GdCoAgB2 (space group I-4m2, No. 119), at 8 GPa / DFT-PBEsol / magnetization M 1.51 Bohr magnetons per atom
BaCoOSe (space group Cmcm, No. 63), +2.4% biaxial strain in the (001) plane, other dimensions held / DFT-PBEsol / magnetization M 0.74 Bohr magnetons per atom
SrMnSbF (space group P4/nmm, No. 129) / TPSS / magnetization M 0.00 Bohr magnetons per atom
Sr2Ni2Sn (space group C2/c) / DFT-PBE / magnetization M 0.00 Bohr magnetons per atom
ordered Ba0.25Sr0.75NiF4 (space group Cm, No. 8) / DFT-r2SCAN / magnetization M 0.00 Bohr magnetons per atom
neodymium cuprate (space group I4/mmm, No. 139) / DFT-PBEsol / magnetization M 0.81 Bohr magnetons per atom
SrMnGe3O9 (space group P-6c2) / PBE+U / magnetization M 0.00 Bohr magnetons per atom
MnVAsP (space group P3m1, No. 156), at 4.5 GPa / optB86b-vdW / magnetization M 0.35 Bohr magnetons per atom
KNiF3 (space group I4/mcm) / vdW-DF-C09 (remark: not the ground state) / magnetization M 0.40 Bohr magnetons per atom
CoAu2O4 (space group Pnma, No. 62) / DFT-r2SCAN / magnetization M 0.43 Bohr magnetons per atom
VTa2NbSe8 (space group Pmmm, No. 47) / DFT-PBEsol / magnetization M 0.09 Bohr magnetons per atom
Co3Pd4Ni3 (space group Cm, No. 8), -2.4% uniaxial strain along [100], other dimensions held / DFT-PBEsol / magnetization M 0.89 Bohr magnetons per atom
La2RuAlO6 (space group I4/m, No. 87), +2.4% uniaxial strain along [001] / AM05 / magnetization M 0.10 Bohr magnetons per atom
VSSe (space group P-6m2, No. 187), +2% biaxial strain in the (0001) plane / r2SCAN+rVV10 / magnetization M 0.33 Bohr magnetons per atom
AlCo (space group R-3m, No. 166) / DFT-PBEsol / magnetization M 0.29 Bohr magnetons per atom
ordered Co2Hf0.5Zr0.5Ni2 (space group Cmmm, No. 65) / DFT-PBE / magnetization M 0.60 Bohr magnetons per atom